First-principles data

- ZrNb (space group Pmm2), on the lattice of TaNb: HSE06 electronic DOS in a window of about ±0.2 eV centered on the Fermi energy 1.302 states/eV per atom
- HfFe5B2 (space group Immm, no. 71): PBEsol electronic DOS in a window of about ±0.2 eV centered on the Fermi energy 0.660 states/eV per atom, spin polarization P close to the Fermi level -25.36 %, largest local spin magnetic moment μ_spin 1.874 Bohr magnetons
- MgSc4Al5 (space group P4/mmm, no. 123), +1.5% biaxial strain in the (001) plane: PBEsol electronic DOS in a window of about ±0.2 eV centered on the Fermi energy 0.564 states/eV per atom, E(ε) − E(0) 1.573 meV atom⁻¹, avg. in-plane stress (+ = tension) 0.930 GPa
- Au4GeSb3 (space group Pm-3m, no. 221): GAM electronic DOS in a window of about ±0.2 eV centered on the Fermi energy 0.506 states/eV per atom
- A15 V3Ge, +3.6% shear strain between [110] and [001]: rMS-RPBEl electronic DOS in a window of about ±0.2 eV centered on the Fermi energy 1.394 states/eV per atom
- Fe3Rh2 (space group P4/mmm): PBEsol electronic DOS in a window of about ±0.2 eV centered on the Fermi energy 0.867 states/eV per atom, spin polarization P close to the Fermi level -55.35 %, Hill shear modulus 92.89 GPa, polycrystalline Young's modulus (Hill) 243.9 GPa, single-crystal elastic constant C11 294.6 GPa, single-crystal elastic constant C12 171.3 GPa
- MgTi3Ru4 (space group R-3m, no. 166), +1% biaxial strain in the (0001) plane: PBEsol electronic DOS in a window of about ±0.2 eV centered on the Fermi energy 0.648 states/eV per atom, E(ε) − E(0) 2.602 meV atom⁻¹, avg. in-plane stress (+ = tension) 3.042 GPa
- chromium arsenide (space group I4_1md, no. 109), on the lattice of VAs: r2SCAN electronic DOS in a window of about ±0.2 eV centered on the Fermi energy 0.449 states/eV per atom, ⟨vF⟩ 3.416 10⁵ m/s, spin polarization P close to the Fermi level 59.85 %, largest local spin magnetic moment μ_spin 3.128 Bohr magnetons; vs expt.: unstrained CrAs (MnP type, Pnma): ordered moment 1.67 μB (for Cr, double helix)
- TaRh3 (space group P6_3/mmc, no. 194): PBEsol electronic DOS in a window of about ±0.2 eV centered on the Fermi energy 0.646 states/eV per atom
- RuCo (space group Pmma, no. 51), on the lattice of RuIr: PBEsol electronic DOS in a window of about ±0.2 eV centered on the Fermi energy 1.425 states/eV per atom, ⟨vF⟩ 2.628 10⁵ m/s, spin polarization P close to the Fermi level 6.08 %, largest local spin magnetic moment μ_spin 1.265 Bohr magnetons
- β-Sn (space group I41/amd), +6.75% shear strain between [110] and [001]: HSE06 electronic DOS in a window of about ±0.2 eV centered on the Fermi energy 0.421 states/eV per atom, ⟨vF⟩ 13.98 10⁵ m/s
- NbNi2 (space group Fd-3m): LDA electronic DOS in a window of about ±0.2 eV centered on the Fermi energy 1.697 states/eV per atom
- FePt2Zn (space group P4/mmm, no. 123), -1.2% biaxial strain in the (001) plane: PBEsol electronic DOS in a window of about ±0.2 eV centered on the Fermi energy 0.485 states/eV per atom, ⟨vF⟩ 5.704 10⁵ m/s, spin polarization P close to the Fermi level -36.52 %, largest local spin magnetic moment μ_spin 2.936 Bohr magnetons, μ_orb of the most magnetic element 0.069 Bohr magnetons, E(ε) − E(0) 3.466 meV atom⁻¹
- Ba2PdAg3Ga4 (space group P-4m2, no. 115): r2SCAN+SOC electronic DOS in a window of about ±0.2 eV centered on the Fermi energy 0.538 states/eV per atom
- Ir5CuAl4 (space group P4/mmm, no. 123), -0.5% biaxial strain in the (001) plane: optB88-vdW electronic DOS in a window of about ±0.2 eV centered on the Fermi energy 0.262 states/eV per atom
- Mn4FePtNi4 (space group P4mm, no. 99), -0.8% biaxial strain in the (001) plane: PBEsol electronic DOS in a window of about ±0.2 eV centered on the Fermi energy 0.892 states/eV per atom, spin polarization P close to the Fermi level -30.09 %, largest local spin magnetic moment μ_spin 3.437 Bohr magnetons, E(ε) − E(0) 0.471 meV atom⁻¹, avg. in-plane stress (+ = tension) -0.619 GPa
- MgY2Cu2 (space group P4/mbm): AM05 electronic DOS in a window of about ±0.2 eV centered on the Fermi energy 1.057 states/eV per atom
- ZrTiIr6 (space group Fm-3m): LDA electronic DOS in a window of about ±0.2 eV centered on the Fermi energy 0.707 states/eV per atom
- Co2HfSi2 (space group I4/mmm, no. 139): r2SCAN+rVV10 (remark: doubtful: the average over energy may be far from the value at the Fermi level itself, and can even change the other way) electronic DOS in a window of about ±0.2 eV centered on the Fermi energy 0.431 states/eV per atom
- Pd3Cu3Sn2 (space group Pmmm): PBEsol electronic DOS in a window of about ±0.2 eV centered on the Fermi energy 0.423 states/eV per atom, Hill shear modulus 38.64 GPa, polycrystalline Young's modulus (Hill) 107.2 GPa, Voigt-Reuss-Hill Poisson ratio ν_VRH 0.387, longitudinal acoustic velocity (polycrystalline average) 4.466 km/s, polycrystalline transverse sound velocity 1.917 km/s
- P3-type NaVS2, -2% uniaxial strain along [11-20]: LDA (remark: not the ground state) electronic DOS in a window of about ±0.2 eV centered on the Fermi energy 0.961 states/eV per atom, ⟨vF⟩ 0.970 10⁵ m/s, spin polarization P close to the Fermi level 96.52 %, largest local spin magnetic moment μ_spin 2.129 Bohr magnetons
- TiRu2Pt (space group P4/mmm, no. 123): LDA electronic DOS in a window of about ±0.2 eV centered on the Fermi energy 1.024 states/eV per atom, ⟨vF⟩ 4.113 10⁵ m/s
- TiNb2Si2 (space group P4/mbm, no. 127), -2.25% biaxial strain in the (001) plane, other dimensions held: SCAN+rVV10 electronic DOS in a window of about ±0.2 eV centered on the Fermi energy 0.249 states/eV per atom
- Zr2W2N3 (space group C2/m, no. 12), +1.6% uniaxial strain along [100], other dimensions held: MVS electronic DOS in a window of about ±0.2 eV centered on the Fermi energy 0.235 states/eV per atom